r²SCAN run on ZrTiPd2Si4 (Pm, No. 6), +0.75% (001) biaxial strain finished: calculated VBM–CBM gap = 0.0 eV
HISS run on UGeSe (I4/mmm, No. 139), +1% uniaxial strain parallel to [001] finished: calculated VBM–CBM gap = 0.0 eV
SCAN+rVV10 run on Y4Au3Zn (P4/mmm, No. 123), (001) biaxial strain, ε∥ = -3%, ε⊥ = 0 finished: D(E) averaged from about 0.2 eV below to about 0.2 eV above EF = 0.505 states/eV per atom
PET-OMat-S (machine-learned potential) run on Eu3SnZnTe5 (R3m, No. 160) (remark: without LO-TO splitting) finished: highest-frequency Γ mode without LO–TO splitting = 124 cm^-1
LDA run on Sr2PtZn (P21/m, No. 11) (remark: doubtful: it includes the strain energy of another functional's geometry) finished: heat of formation = -0.5 eV atom⁻¹
GFN1-xTB (tight binding) run on W6AgSe8 (R-3, No. 148) finished: V/N = 20 Å^3/atom
LDA run on Co4PdCu (P-6) finished: heat of formation = 0.1 eV atom⁻¹
rev-vdW-DF2 run on ZrWSe2Te2 (P-3m1, No. 164) finished: heat of formation = -0.5 eV atom⁻¹
r²SCAN run on Nb2RuCu3 (P63/mmc, No. 194), with the lattice vectors of Nb2RuAl3 finished: D(E) averaged from about 0.4 eV below to about 0.4 eV above EF = 1.173 states/eV per atom
PBEsol run on La2Y4Au4ZnAgIn6 (Imm2) finished: D(E) averaged from about 0.4 eV below to about 0.4 eV above EF = 0.475 states/eV per atom
GAM run on LiNbRuPb (F-43m, No. 216) finished: calculated smallest direct gap = 1.043 eV
HSE06 run on CsNpCuS3 (Cmcm, No. 63), +3% uniaxial strain parallel to [010] finished: maximum site-projected spin moment = 2.897 Bohr magnetons
r2SCAN+D3(BJ) run on C28H30O2S2 (P-1), at 4 GPa (remark: doubtful: the cell isn't fully relaxed) finished: electron band mass = 1.03 m0
WC run on Mg2Cd2S3Se (Cmm2, No. 35) finished: calculated VBM–CBM gap = 1.8 eV
PBEsol run on L12 PtCu3, +3% uniaxial strain parallel to [110] finished: D(E) averaged from about 0.2 eV below to about 0.2 eV above EF = 0.454 states/eV per atom, strain-induced change in total energy = 4.940 meV atom⁻¹, uniaxial stress (+ tensile, − compressive) = 4.144 GPa
HSEsol run on YOH (F-43m), on the lattice of LaOH finished: calculated VBM–CBM gap = 4.5 eV [lab value: YOH (fcc): optical gap 3.6 eV (film, direct allowed transitions, approximate value)]